Simulation summary

F-43m BP(111)B on Pmc21 InGaN2(010) [wurtzite (10-10)]
functional: r2SCAN+rVV10
work of separation: 2.86 J/m²
shortest distance across: 1.36 Å
interface dipole: 0.689 eV

F-43m ZnTe(110) deposited on R-3m Tl2O(0001)
functional: r2SCAN+rVV10
work of separation: 0.223 J/m²
shortest distance across: 3.83 Å
interface dipole: -0.0152 eV

Fm-3m ThN(100) deposited on Fm-3m PaN(100)
functional: r2SCAN+rVV10
work of separation: 3.57 J/m²
shortest distance across: 2.47 Å
contact potential: 0.164 eV

P-62m TaN(10-10) deposited on R-3 ZnTiO3(0001)
functional: r2SCAN+rVV10
remark: this method failed a lab check: work of separation
work of separation: 2.69 J/m²

P63/mmc PtSn(10-10) deposited on P4/mmm Sr2Nb5O9(001)
functional: r2SCAN+rVV10
work of separation: 1.27 J/m²
shortest distance across: 2.20 Å
contact potential: 3.46 eV

P4/mmm TiAl(101) on Pm-3m HoRh(110)
functional: r2SCAN+rVV10
work of separation: 2.98 J/m²
shortest distance across: 2.44 Å
contact potential: 0.656 eV

Pm-3m ThTe(111) deposited on P-3m1 BaMg2Sb2(0001)
functional: r2SCAN+rVV10
remark: this method failed a lab check: work of separation
work of separation: 1.33 J/m²

P4/mmm NbRu(101) deposited on I4/mmm Ba3In2O6(001)
functional: r2SCAN+rVV10
remark: this method failed a lab check: work of separation
work of separation: 2.24 J/m²

P63/mmc WS2(0001) on Fd-3m Si(110), fit 2
functional: r2SCAN+rVV10
work of separation: 0.246 J/m²
shortest distance across: 3.04 Å
interface dipole: -0.129 eV

Ir(001) on HfO2(110) (polar orthorhombic hafnia structure)
functional: r2SCAN+rVV10
remark: this method failed a lab check: a work of adhesion's change between two substrates
work of separation: 2.20 J/m²
work of adhesion (at most twice the metal's surface energy): 2.20 J/m²
contact angle: 112 degrees

Im-3m Li(110) on Fm-3m HgPo(100), fit 2
functional: r2SCAN+rVV10
work of separation: 1.77 J/m²
shortest distance across: 2.73 Å
contact potential: -1.69 eV

I-43d Th3P4(100) deposited on Fdd2 Ba3P4(110)
functional: r2SCAN+rVV10
work of separation: 1.11 J/m²
shortest distance across: 2.91 Å
interface dipole: 0.873 eV

P-6m2 InSe(0001) deposited on P42/nmc ZrO2(101)
functional: r2SCAN+rVV10
work of separation: 0.288 J/m²
shortest distance across: 3.13 Å
interface dipole: 0.00722 eV

Fm-3m Al(111) deposited on Pmn21 Cu3PSe4(010)
functional: r2SCAN+rVV10
remark: this method failed a lab check: work of separation
work of separation: 1.02 J/m²

P21/c MoO2(100) deposited on I41/amd Zr9S2(101), fit 2
functional: r2SCAN+rVV10
work of separation: 3.27 J/m²
shortest distance across: 2.05 Å
contact potential: 0.729 eV

Fm-3m RbBr(100) on Pm-3m CsPbF3(100)
functional: r2SCAN+rVV10
work of separation: 0.387 J/m²
shortest distance across: 2.81 Å
interface dipole: 0.925 eV

Fm-3m Li2O(111) deposited on P42/mnm SnO2(101)
functional: r2SCAN+rVV10
work of separation: 1.47 J/m²
shortest distance across: 1.90 Å
interface dipole: -1.93 eV

Pnma LaRhO3(001) deposited on P-4m2 AlInP2(100) [zincblende (110)]
functional: r2SCAN+rVV10
work of separation: 2.65 J/m²
shortest distance across: 1.81 Å
interface dipole: -1.26 eV

R-3m Bi2GeTe4(0001) deposited on P42/mnm GeO2(100)
functional: r2SCAN+rVV10
work of separation: 0.237 J/m²
shortest distance across: 3.16 Å
interface dipole: -0.668 eV

Pnma MoGe2(001) on P-4m2 InGaSb2(100) [zincblende (110)]
functional: r2SCAN+rVV10
remark: this method failed a lab check: work of separation
work of separation: 2.02 J/m²

Fm-3m Pt(111) on P63/mmc BaNiO3(10-10)
functional: r2SCAN+rVV10
remark: this method failed a lab check: work of separation
work of separation: 0.824 J/m²

Fm-3m NiSi2(111) deposited on Fd-3m Si(111)
functional: r2SCAN+rVV10
remark: this method failed a lab check: work of separation
work of separation: 2.91 J/m²

I-42m Zr3GeO8(101) deposited on I-42d CuAlS2(101), fit 2
functional: r2SCAN+rVV10
work of separation: 1.53 J/m²
shortest distance across: 1.70 Å
interface dipole: -2.04 eV

Im-3m V(110) deposited on Im-3m Cr(110), fit 2
functional: r2SCAN+rVV10
work of separation: 6.03 J/m²
shortest distance across: 2.58 Å